First-principles data

linear response in r2SCAN gives Na2Mg2N [R-3m] an electron-phonon mass enhancement parameter λ at the r2SCAN level of 0.23.
linear response in r2SCAN predicts that Sc2Os3Al [P6_3/mmc] has an electron-phonon mass enhancement parameter λ at the r2SCAN level of 1.04.
linear response in r2SCAN predicts that AgIn6Se7 [R-3] has an electron-phonon mass enhancement parameter λ at the r2SCAN level of 0.79.
linear response in r2SCAN predicts that Ba6IrAu [R3] has an electron-phonon mass enhancement parameter λ at the r2SCAN level of 0.12.
linear response in r2SCAN predicts that Ac3ThBi4 [Cmmm] has an electron-phonon mass enhancement parameter λ at the r2SCAN level of 0.18.
linear response in r2SCAN predicts that Zr2H3Se [P-3m1] has an electron-phonon mass enhancement parameter λ at the r2SCAN level of 0.34.
linear response in r2SCAN gives Hf6Te2S [P-3m1] an electron-phonon mass enhancement parameter λ at the r2SCAN level of 0.21.
linear response in r2SCAN gives CrB-type ThPt an electron-phonon mass enhancement parameter λ at the r2SCAN level of 0.35.
linear response in r2SCAN predicts that Nd2GeSe [P4/mmm] has an electron-phonon mass enhancement parameter λ at the r2SCAN level of 0.15.
linear response in r2SCAN predicts that CaLa2Si2S2 [R-3m] has an electron-phonon mass enhancement parameter λ at the r2SCAN level of 0.47.
linear response in r2SCAN predicts that Mo3As2Te2 [R3m] has an electron-phonon mass enhancement parameter λ at the r2SCAN level of 0.41.
linear response in r2SCAN gives MgBeBN [P-3m1] an electron-phonon mass enhancement parameter λ at the r2SCAN level of 0.60.
linear response in r2SCAN gives Ac2PbSe [P4/mmm] an electron-phonon mass enhancement parameter λ at the r2SCAN level of 0.11.
linear response in r2SCAN gives ErTi2Pt9 [P4/mmm] an electron-phonon mass enhancement parameter λ at the r2SCAN level of 0.14.
linear response in r2SCAN predicts that CrB-type scandium monosilicide [Cmcm] has an electron-phonon mass enhancement parameter λ at the r2SCAN level of 0.24.
linear response in r2SCAN predicts that Mg2HfB6 [P6/mmm] has an electron-phonon mass enhancement parameter λ at the r2SCAN level of 0.42.